formula; space group; functional; result
Ag6In; #148; r2SCAN meta-GGA; "interband ε2 (3 eV) 5.6; interband ε2 (5 eV) 3.5"
Mg2S3Zn; #9; r2SCAN meta-GGA; "hole mass (at 6° from the normal to the ab plane) 1.0 m_e; hole mass (along b) 1.5 m_e; hole mass (at 6° from a) 1.6 m_e"
AgBi2NaS4; #119; r2SCAN meta-GGA; "electron density of states mass 1.2 m_e; effective density of conduction states at 300 K 3.5e+19 per cm³; distance to the next conduction band 0.04 eV; hole mass 0.60 m_e; hole density of states mass 2.1 m_e; effective density of valence states at 300 K 7.7e+19 per cm³"
barium metatantalate (BaTa2O6); #123; r2SCAN meta-GGA; "gap slope with pressure 13.8 meV/GPa; computed gap slope with log volume -2.93 eV; computed least direct gap slope with log volume -2.24 eV; hydrostatic bulk modulus 213 GPa"
Tl2CeNpSe4; P2/m; HSE06 hybrid DFT; computed least direct gap 1.92 eV
Co4RuAl5; P4/mmm; r2SCAN meta-GGA; states at the Fermi level 0.24 per eV per atom
I2La2Pb; #164; HSE06 hybrid DFT; computed band gap 0.5 eV
Pd15PtZn4; #123; r2SCAN meta-GGA; states at Fermi level with spin-orbit coupling 1.17 per eV per atom
Ba3InSn8; #156; r2SCAN meta-GGA; "elastic constant (C11) 44.8 GPa; elastic constant (C12) 7.9 GPa; elastic constant (C13) 15.5 GPa; elastic constant (C33) 42.3 GPa; elastic constant (C44) 17.7 GPa; elastic constant (C14) -1.6 GPa"
EuScO3; Pnma; HSE06 hybrid DFT; computed least direct gap 3.11 eV
SrCoZn2Ga; P4/mmm; r2SCAN meta-GGA; magnetic moment 0.0 μB/atom
Ag2AuF; P4/mmm; r2SCAN meta-GGA; "states at the Fermi level per eV per atom of its element (Ag 4d) 0.035; states at the Fermi level per eV per atom of its element (Au 5d) 0.058; states at the Fermi level per eV per atom of its element (F 2p) 0.046"